{"compound": "rocksalt cadmium oxide", "system": "(001)-plane biaxial strain: +2.4%", "method": "BLYP", "density of states within about 0.2 eV of the Fermi energy [states/eV per atom]": 0.232, "Fermi-surface average of vF [10⁵ m/s]": 2.104, "total energy per atom referenced to zero strain [meV/atom]": 8.049, "average in-plane stress (tensile positive) [GPa]": 3.473}
{"compound": "Mn3FeRu2Ni3Ga3", "space_group": "#44", "method": "HSE06", "ΔEf [eV atom⁻¹]": -0.33}
{"compound": "Ti4InGeC2", "space_group": "P-6m2", "method": "OFR2", "remark": "doubtful: it includes the strain energy of another functional's geometry", "ΔEf [eV atom⁻¹]": -0.86}
{"compound": "K3F2Cl", "space_group": "#164", "method": "MS1", "me* [m₀]": 0.55}
{"compound": "Sc2In2AlN5", "space_group": "R3m", "method": "HSE06", "remark": "doubtful: it includes the strain energy of another functional's geometry", "ΔEf [eV atom⁻¹]": -0.94}
{"compound": "MoTaW4", "space_group": "#65", "method": "r2SCAN", "density of states within about 0.2 eV of the Fermi energy [states/eV per atom]": 0.364, "Drude plasma energy ħω_p averaged over directions [eV]": 6.690, "⟨ρλ⟩ (orientational average) [10⁻¹⁶ Ω m²]": 10.18}
{"compound": "Ti2RuZn", "space_group": "#123", "method": "AM05", "volume per atom [Å3/atom]": 14.5}
{"compound": "In2GaAlN4", "space_group": "#111", "system": "(001) in-plane biaxial strain of -3%, no out-of-plane cell relaxation", "method": "HSE12s", "calculated VBM–CBM gap [eV]": 2.31}
{"compound": "Ru3Al5", "space_group": "Amm2", "method": "BEEF-vdW", "volume per atom [Å3/atom]": 14.5}
{"compound": "HfPtNiIn", "space_group": "#216", "method": "PET-OMat-S (machine-learned potential)", "remark": "without LO-TO splitting", "ω_max(Γ) [1/cm]": 156}
{"compound": "Fe2MnPd", "space_group": "#65", "method": "BLYP", "remark": "not the ground state", "volume per atom [Å3/atom]": 14.2}
{"compound": "Ba3S2Se", "space_group": "#164", "method": "PET-OMAD-S (machine-learned potential)", "ΔEf [eV atom⁻¹]": -2.08}
{"compound": "IrAl3", "space_group": "#164", "method": "r2SCAN", "ρph(300 K) in the ab plane [μΩ·cm]": 10.43, "phonon-limited electrical resistivity ρc at 300 K [μΩ·cm]": 11.96, "λep": 0.445, "mean free path le of conduction electrons at 300 K [nm]": 10.76}
{"compound": "SrPtSe6", "space_group": "#2", "method": "PBEsol", "hole conductivity effective mass (directional harmonic mean) [m₀]": 0.421, "shear modulus (VRH average) [GPa]": 10.93, "Young's modulus E in the Hill approximation [GPa]": 28.58, "Poisson's ratio (Hill)": 0.308, "longitudinal sound velocity vl (polycrystalline) [km s⁻¹]": 2.740}
{"compound": "SnInAsSe", "space_group": "#156", "method": "PET-OMAD-S+D3(BJ) (machine-learned potential)", "shear modulus (VRH average) [GPa]": 15.59, "Young's modulus E in the Hill approximation [GPa]": 41.38, "C11 [GPa]": 82.89, "C12 [GPa]": 27.28, "C13 [GPa]": 27.01, "C33 [GPa]": 46.22}
{"compound": "In2CoNiSb2", "space_group": "#160", "system": "(10-10)-plane biaxial strain: -0.5%", "method": "r2SCAN+rVV10", "volume per atom [Å3/atom]": 19.3}